Computed values

Task: estimate the RPBE result for monoclinic HfTa₂Nb₃C₆ (space group Cm, monoclinic).
Answer: average DOS within approximately ±0.4 eV of the Fermi level 0.319 states/eV per atom